diamond (C), Sn–vacancy pair, charge +1, spin 1/2, about C2h symmetry, nucleus: C with 4 C at 1.51 to 1.56 Å, 1.51 Å from the atom with the most spin, mean of 4 alike by HSE06 hybrid DFT => smallest-magnitude principal value of the ¹³C hyperfine tensor -6.03 MHz, intermediate-magnitude principal value of the ¹³C hyperfine tensor -10.3 MHz, ¹³C hyperfine tensor eigenvalue with the largest absolute value -10.8 MHz, part of the ¹³C hyperfine constant a_iso due to core-electron spin polarization -0.35 MHz
4H-SiC, Cd replacing Si, 4H polytype, charge +1, spin 3/2, on the hexagonal site of Si, about C3v symmetry, nucleus: C with 4 Si at 1.88 to 1.89 Å, 2.88 Å from the atom with the most spin, mean of 3 alike, the lower in isotropic coupling's size of 2 such by HSE06 hybrid DFT => smallest-magnitude principal value of the ¹³C hyperfine tensor 1.72 MHz, intermediate-magnitude principal value of the ¹³C hyperfine tensor 1.80 MHz, ¹³C hyperfine tensor eigenvalue with the largest absolute value 6.62 MHz, part of the ¹³C hyperfine constant a_iso due to core-electron spin polarization -1.72 MHz